{"formula": "tetragonal germanium oxide", "case": "substitutional Ru impurity at the Ge site (RuGe), charge-state-specific ground-state geometry", "xc": "r²SCAN", "remark": "the supercell may bias an open shell's anisotropy; not checked against measurements", "lowest eigenvalue of the elastic dipole tensor in charge state 0 (positive for lattice expansion) [eV]": 3.8, "middle principal value of the elastic dipole tensor P_ij at q = 0 (positive = expands the crystal) [eV]": 7.0, "highest principal component of the elastic dipole tensor, P_max (charge state 0, positive for expansion of the host) [eV]": 12.3}
{"formula": "amorphous multicomponent oxide with In, Ga and Zn cations in a mole ratio of 4:1:1", "case": "Zn atom (bonded to 5 O; 3.61 Å from the defect) at an O vacancy holding two H (charge 0; as two H on metals; the missing O was bonded to 2 In, 1 Ga and 1 Zn; nearest metals Ga at 2.0 Å, In at 2.4 Å, Zn at 2.4 Å, In at 2.5 Å and In at 3.2 Å)", "xc": "HSE06 on r2SCAN geometries", "remark": "such values missed their lab check; a learned potential made the glass", "C_Q(⁶⁷Zn) [MHz]": 31.8}
{"formula": "electron-impact ion-pair formation from gas-phase NbO₂Br giving NbOBr⁺ and O⁻", "xc": "r2SCAN-D4//ωB97X-D3(BJ)", "remark": "not checked against measurements", "0 K thermochemical threshold energy [eV]": 13.13}
{"formula": "reaction [Ag(H₂O)₅]⁺ + C₂H₄NO₂⁻ ⇌ [Ag(C₂H₄NO₂)(H₂O)₃] + 2 H₂O in aqueous solution", "case": "ligand, in any protonation state: glycinate", "xc": "ωB97M-V/C-PCM//B3LYP-D4 with no outer waters", "remark": "the same calculation in ωB97M-V/SMD missed its lab check; a structure keeps a stray imaginary mode", "log10 of the association constant at 25 °C": 8.4}
{"formula": "amorphous SiO2 of low density", "case": "one CO molecule, at one cell's bottleneck, in a ring of 9 Si and 9 O atoms, centred 2.6 Å from the nearest atom of the undisturbed glass, closest contact C to O 2.75 Å", "xc": "rev-vdW-DF2 on r2SCAN+rVV10 geometries", "remark": "not checked against measurements; the glass is a bond-switching model", "energy barrier for permeation from the gas phase to the highest saddle point on the most favourable path through the glass [eV]": -0.02, "migration barrier from the lowest-energy site to the highest saddle point on the most favorable path through the glass [eV]": 0.24}
{"formula": "gas-phase reaction TiCl3(iPr-amd) → TiCl3 + iPr-amd", "case": "iPr-amd: N,N'-diisopropylacetamidinato", "xc": "CCSD(T)//PBE0-D3(BJ)", "remark": "not checked against measurements", "bond dissociation enthalpy at 298 K [kJ/mol]": 366.6}
{"formula": "Fd-3m germanium host with phosphorus impurities at 3.12% occupancy of the Ge site (1.4×10²¹ cm⁻³)", "case": "periodic arrangement of neutral dopant atoms, undoped bulk r2SCAN cell dimensions, without spin-orbit coupling, E_CBM evaluated at L", "xc": "HSE06 on r2SCAN geometries", "remark": "not checked against measurements", "conduction band edge shift ΔE_c on doping (lowest split level) [eV]": -0.372, "spectral weight of the lowest level of the split conduction band edge [%]": 23, "conduction band edge shift ΔE_c on doping (second-lowest split level) [eV]": -0.092, "spectral weight of the second-lowest sublevel of the split CBM [%]": 73}
{"formula": "gaseous ZrCl3Br", "case": "name: bromotrichlorozirconium", "xc": "ωB97X-D3(BJ)", "Hirshfeld partial charge on zirconium [e]": 0.60, "Hirshfeld partial charge on each chlorine atom [e]": -0.16, "Hirshfeld partial charge on bromine [e]": -0.13}
{"formula": "hexagonal lanthanum(III) oxide", "case": "substitutional Al impurity at the La site (AlLa), charge -1, spin 1/2, about Cs symmetry, nucleus: O with 4 La at 2.32 to 2.43 Å, 2.43 Å from the atom with the most spin, mean of 2 alike", "xc": "HSE", "remark": "the cell is far too small for this state", "¹⁷O HFC principal value A_ii (lowest in magnitude) [MHz]": 1.73, "oxygen-17 hyperfine interaction tensor eigenvalue with the middle absolute value [MHz]": 1.91, "¹⁷O HFC principal value A_ii (greatest in magnitude) [MHz]": -9.86, "core-polarization contribution to the ¹⁷O isotropic hyperfine coupling constant [MHz]": 2.70}
{"formula": "Si₃₀C₁₀O₅₅H₃₀ model of organosilicate glass (SiCOH) with a methyl-to-silicon ratio of 1:3", "case": "reaction Si-CH3 + H2 → Si-H + CH4 of one molecule with one Si-CH3 bond, single typical site: bond length 1.83 Å, Si under attack with 3 O and 1 C neighbors, departing C with 3 H and 1 Si neighbors and angles to the bond of 109°, 111° and 113°", "xc": "r2SCAN on r2SCAN+rVV10 geometries", "remark": "barely checked against measurements; the glass is a bond-switching model; other bonds change too; probably about 0.2 eV too low, to judge by coupled cluster on molecules", "transition state energy E_TS (referenced to the free gas and pristine glass) [eV]": 3.02, "activation energy relative to the molecule's lowest-energy state next to the bond [eV]": 3.01}
{"formula": "diamond-cubic Ge", "sg": "Fd-3m", "case": "N on Ge's site next to Sn on Ge's site, at the measured lattice, charge -1", "xc": "r²SCAN", "avg. Bader charge (2 Ge sites, 2.4 Å from defect center) [e]": 0.52, "q_Bader(Ge) for one atom 2.7 Å from the defect center [e]": -0.05, "q_Bader(Ge) for one atom 3.2 Å from the defect center [e]": -0.10, "avg. Bader charge (2 Ge sites, 3.6 Å from defect center) [e]": -0.09, "avg. Bader charge (2 Ge sites, 3.8 Å from defect center) [e]": 0.00, "avg. Bader charge (2 Ge sites, 3.9 Å from defect center) [e]": -0.01}
{"formula": "organosilicate glass (SiCOH) with CH3/Si = 2/3 (Si₂₇C₁₈O₄₅H₅₄ model)", "case": "reaction Si-CH3 + HBr → Si-Br + CH4 of one molecule with one Si-CH3 bond, at one 1.85 Å Si–C linkage selected for a low-energy saddle point, target Si bonded to 3 O and 1 C, leaving C to 3 H and 1 Si, with Si–C–X angles of 110°, 111° and 112°", "xc": "r2SCAN on r2SCAN+rVV10 geometries", "remark": "the same calculation in r2SCAN+rVV10 missed its lab check on reaction energies; the glass is a bond-switching model", "energy of reaction (referenced to the free gas and pristine glass, with the byproduct desorbed to the gas phase, negative when favorable) [eV]": -1.06}